Simulation summary

1. amorphous Ga-Zn oxide (Ga:Zn = 1:1), O atom (neighbours Zn at 1.89 Å (which has 3 O), Zn at 1.91 Å (3 O), Zn at 1.95 Å (4 O), Zn at 2.13 Å (4 O); 2.73 Å from the defect) at an O vacancy (charge +2; the missing O was bonded to 1 Ga and 2 Zn; nearest metals Ga at 2.3 Å, Zn at 2.4 Å, Zn at 2.9 Å, Ga at 2.9 Å and Ga at 3.1 Å): HSE06 ΔSCF on r2SCAN geometries (remark: not checked against measurements; a learned potential made the glass; without the cell's charged background, about 0.2 eV higher per unit of positive charge) E_B(O 1s) − ⟨E_B(O 1s, defect-free film)⟩ 0.09 eV
2. non-crystalline In–Ga–Zn oxide with [In]:[Ga]:[Zn] = 1:1:2, O atom (of a hydroxyl; neighbours Zn at 1.98 Å (which has 4 O), In at 2.27 Å (5 O), In at 2.31 Å (5 O); H at 0.988 Å; 0.99 Å from the defect) at two interstitial H from a split H2 (charge 0; as one H on metal and a hydroxyl; the metals nearest to either H are Zn at 1.6 Å, Zn at 2.5 Å, In at 2.6 Å, In at 2.6 Å and In at 2.8 Å): r2SCAN ΔSCF (remark: a learned potential made the glass) E_B(O 1s) − ⟨E_B(O 1s, defect-free film)⟩ 1.00 eV
3. non-crystalline In–Ga–Zn oxide with [In]:[Ga]:[Zn] = 4:1:1, O atom (neighbours Ga at 1.89 Å (which has 4 O), Ga at 1.97 Å (4 O), Zn at 2.10 Å (4 O), In at 2.19 Å (5 O); 2.48 Å from the defect) at an O vacancy holding one H (charge -1; as H on metal; the missing O was bonded to 2 In, 1 Ga and 1 Zn; nearest metals Zn at 2.0 Å, In at 2.2 Å, In at 2.3 Å, Ga at 2.5 Å and Ga at 3.3 Å): LAK ΔSCF on r2SCAN geometries (remark: not checked against measurements; a learned potential made the glass; it may ionize in a larger cell; metals trap two of the electrons, and in HSE06 such forms are almost never as stable as charge +1; without the cell's charged background, about 0.2 eV higher per unit of positive charge) E_B(O 1s) − ⟨E_B(O 1s, defect-free film)⟩ 1.03 eV
4. monoclinic HfO2 (#14), Si_Hf–Cu_i complex, charge +1, atom: O with 1 Si at 1.89 Å, 1 Cu at 2.05 Å and 2 Hf at 2.19 to 2.39 Å, 1.9 Å from the defect: r2SCAN ΔSCF (remark: such values missed their lab check) O 1s core-level shift relative to the same site in the perfect crystal 0.58 eV, O 1s core-level shift with respect to the site-averaged pristine bulk value 0.33 eV, initial-state contribution to the O 1s core-level shift relative to the same site in the perfect crystal 0.80 eV, final-state contribution to the O 1s core-level shift relative to the same site in the perfect crystal -0.22 eV
5. hydroxylated anatase TiO2(001) at a terminal OH coverage of 4.7 nm⁻², O atom (bonded to H and C, and to Ti of the surface) of intact adsorbed EtOH, θ = 0.78 nm⁻²: HSE06 ΔSCF on r2SCAN+rVV10 geometries (remark: not checked against measurements; the real surface's full reconstruction is left out) ΔBE of O 1s vs. O bonded to H and C in gas-phase C2H5OH 0.51 eV
6. InGaZnO4 quenched into the amorphous state at 3 K ps⁻¹, O atom (of a hydroxyl; neighbours Ga at 1.90 Å (which has 4 O), Zn at 2.03 Å (4 O), Zn at 2.15 Å (5 O); H at 1.022 Å; 1.02 Å from the defect) at interstitial H (charge -1; as a hydroxyl; nearest metals Ga at 2.3 Å, Zn at 2.4 Å, Zn at 2.5 Å, Zn at 2.6 Å and In at 2.6 Å): LAK ΔSCF on r2SCAN geometries (remark: a learned potential made the glass; it may ionize in a larger cell; metals trap two of the electrons, and in HSE06 such forms are almost never as stable as charge +1; without the cell's charged background, about 0.2 eV higher per unit of positive charge) E_B(O 1s) − ⟨E_B(O 1s, defect-free film)⟩ 0.93 eV
7. hydroxylated (0001) slab of wurtzite ZnO (bridging OH: 5.6 nm⁻²), O atom (bonded to C, and to Zn of the surface; accepting an H bond from O; one of 2 alike) of intact adsorbed CO2, θ = 0.92 nm⁻²: r2SCAN ΔSCF on r2SCAN+rVV10 geometries (remark: not checked against measurements; the slab has an unscreened polarization field; a bond of the surface opens) O 1s binding energy shift relative to O bonded to C in gas-phase CO2 -7.04 eV, ΔBE_initial(O 1s) vs. O bonded to C in CO2(g) -4.38 eV, O 1s BE shift due to final-state effects, referenced to O bound to C in CO2 vapor -2.66 eV
8. amorphous Ga-Zn-O with Ga:Zn = 1:5, O atom (of a hydroxyl; neighbours Zn at 2.00 Å (which has 4 O), Zn at 2.00 Å (4 O), Zn at 2.20 Å (3 O); H at 0.994 Å; 0.99 Å from the defect) at interstitial H (charge -1; as a hydroxyl; nearest metals Zn at 2.3 Å, Zn at 2.3 Å, Zn at 2.4 Å, Zn at 2.6 Å and Zn at 2.9 Å): LAK ΔSCF on r2SCAN geometries (remark: a learned potential made the glass; it may ionize in a larger cell; metals trap two of the electrons, and in HSE06 such forms are almost never as stable as charge +1; includes a lasting rearrangement of the glass; without the cell's charged background, about 0.2 eV higher per unit of positive charge) E_B(O 1s) − ⟨E_B(O 1s, defect-free film)⟩ 1.16 eV
9. non-crystalline In–Ga–Zn oxide with [In]:[Ga]:[Zn] = 1:3:6, O atom (neighbours Zn at 1.95 Å (which has 4 O), Ga at 1.96 Å (3 O), Zn at 1.98 Å (4 O), In at 2.21 Å (5 O); 3.21 Å from the defect) at an O vacancy (charge 0; the missing O was bonded to 1 Ga and 2 Zn; nearest metals Zn at 1.3 Å, Ga at 1.6 Å, Ga at 2.8 Å, Zn at 2.9 Å and Zn at 3.4 Å): r2SCAN ΔSCF (remark: not checked against measurements; a learned potential made the glass) E_B(O 1s) − ⟨E_B(O 1s, defect-free film)⟩ 0.04 eV
10. a-In2O3, O atom (neighbours In at 2.08 Å (which has 5 O), In at 2.13 Å (5 O), In at 2.15 Å (6 O), In at 2.46 Å (6 O); 3.92 Å from the defect) at interstitial H (charge -1; as H on metal; nearest metals In at 2.1 Å, In at 2.2 Å, In at 2.4 Å, In at 2.5 Å and In at 3.2 Å): r2SCAN ΔSCF (remark: not checked against measurements; a learned potential made the glass; usually not the lowest form at this charge; includes a lasting rearrangement of the glass; without the cell's charged background, about 0.2 eV higher per unit of positive charge) E_B(O 1s) − ⟨E_B(O 1s, defect-free film)⟩ -0.21 eV
11. amorphous-SiO2/β-Ga2O3(-201) stack, O atom (bonded to 1 Si at 1.59 Å and 1 Ga at 1.81 Å with an angle of 137°; 3.1 Å from the defect's centre; 1.1 Å into the amorphous SiO2 from the interface) at interstitial H (charge -1; 1.1 Å into the β-Ga2O3 from the interface) in a stack: PBEsol ΔSCF on HSE06 geometries (remark: atoms' shifts narrowly missed their lab check; one small model of the interface; includes a wider rearrangement of the stack; a lower structure may be missing; includes this model's interface dipole) ΔE_B(O 1s) relative to the mean line in defect-free β-Ga2O3 -0.55 eV, initial-state part of the O 1s shift (relative to the mean line inside the β-Ga2O3 without the defect) -1.32 eV, final-state (screening) part of the O 1s shift (relative to the mean line inside the β-Ga2O3 without the defect) 0.77 eV
12. non-crystalline In–Ga–Zn oxide with [In]:[Ga]:[Zn] = 1:2:1, O atom (neighbours Ga at 1.77 Å (which has 3 O), Zn at 1.98 Å (4 O), In at 2.10 Å (5 O); 3.03 Å from the defect) at an O vacancy (charge 0; the missing O was bonded to 1 In and 2 Ga; nearest metals Ga at 1.6 Å, In at 1.9 Å, Ga at 2.4 Å, Zn at 2.8 Å and In at 3.6 Å): LAK ΔSCF on r2SCAN geometries (remark: not checked against measurements; a learned potential made the glass) E_B(O 1s) − ⟨E_B(O 1s, defect-free film)⟩ 0.10 eV